Computed values

According to PET-OMAD-S+D3(BJ) (machine-learned potential), orthorhombic In5AsSb4 (No. 44) has a bulk modulus of 49 GPa. According to DFT (r2SCAN), monoclinic SrMg2Zr3N6 (No. 12) has a calculated band gap of 1.2 eV. According to PET-MAD-S 1.6 (machine-learned potential), HgRh2O4 (Fd-3m) has a lowest q = 0 optical phonon frequency ν_opt (minus sign if imaginary) of 69.16 cm-1, an orientation-averaged phonon thermal conductivity at 300 K of 5.577 W m-1 K-1 and an average lattice thermal conductivity of the isotopically pure crystal at 300 K of 5.584 W m-1 K-1. At the DFT (r2SCAN) level, SnC (P42/mnm) (+1% uniaxial strain along [001]) (remark: doubtful) shows a mean electronic dielectric constant ε∞ of 8.969 and a directionally averaged long-wavelength refractive index of 2.995. According to hybrid DFT (HSE06), tetragonal CdCN2 (No. 122) (+0.75% biaxial strain parallel to (100)) has a calculated band gap of 3.8 eV. According to DFT-PBEsol, tetragonal Ta2RhNiCu2Al2 (No. 115) has a DOS near EF (about ±0.2 eV) of 0.346 states/eV per atom, a modulus of rigidity (Hill average) of 51.73 GPa, an E_Hill of 142.9 GPa, a C11 of 301.1 GPa, a C12 of 109.5 GPa and a C13 of 187.7 GPa. According to DFT (r2SCAN), LaRuSi3 (Fmm2) has a volume per atom of 18 Å³/atom. According to DFT-PBEsol, tetragonal Sr3Sc2Ag2O5Se2 (No. 139) has a bulk modulus of 91 GPa.